Ir4AlGa3 in Im-3m by PBEsol (remark: doubtful) => density of states within about 0.4 eV of the Fermi energy 0.336 states/eV per atom
CrMnO₄ in Cmmm, neutral vacancy on the Cr sublattice, 24 atoms per supercell by PBEsol => density of states within about 0.4 eV of the Fermi energy 0.416 states/eV per atom, degree of spin polarisation around EF -23.14 %, net magnetic moment of the simulation cell (spin only) 8.171 μ_B, largest atomic spin magnetic moment 2.329 μ_B
1T-nickel ditelluride, neutral antisite Ni on the Te sublattice, 27 atoms per supercell by rev-vdW-DF2 => density of states within about 0.4 eV of the Fermi energy 0.534 states/eV per atom
CrTaS4 in P-6m2, neutral Cr-on-Ta antisite, 24-atom cell by rev-vdW-DF2 => density of states within about 0.4 eV of the Fermi energy 0.404 states/eV per atom, degree of spin polarisation around EF -13.89 %, net magnetic moment of the simulation cell (spin only) 0.890 μ_B, largest atomic spin magnetic moment 0.937 μ_B